Calculated properties

When GaAl₃P₂As₂ [Fmm2, No. 42] is calculated with PBEsol, the formation energy is -0.46 eV per atom.
When MnCuSb [I4̄m2, No. 119] (ε_[100] = -4.5%, uniaxial) is calculated with PBEsol, the volume is 17.6 Å³ per atom.
We ran PBE on Sn₂GaAuO₆ [R3, No. 146] (remark: doubtful) and found that its density of states within about 0.2 eV of the Fermi level is 0.111 states/eV per atom.
We ran PW91 on AgHfTeSe [R3m, No. 160] (at a pressure of 8 GPa) and found that its density of states within about 0.2 eV of the Fermi level is 0.519 states/eV per atom and its mean Fermi velocity is 4.870 10⁵ m/s.
When Ni₂Pd₃PtSi₃ [Amm2, No. 38] (ε_[001] = +2%, uniaxial) is calculated with PBEsol, the computed band gap is 0.00 eV.
When KLaNbRuO6 [F-43m] (+3% uniaxial strain along [111]) is calculated with SevenNet-l3i5 (machine-learned potential), the energy relative to the unstrained cell is -4.097 meV/atom and the uniaxial stress, positive in tension is 1.672 GPa.
We ran LDA on NaLaSi4 [Pmmm] and found that its density of states within about 0.2 eV of the Fermi level is 0.536 states/eV per atom.
We ran PBE+D3(BJ) on ZnPtSb₃ [I4mm, No. 107] and found that its lattice constant a is 3.594 Å, its lattice constant c is 16.53 Å, its density is 9.735 g/cm³ and its mean distance to the nearest neighbour is 2.806 Å.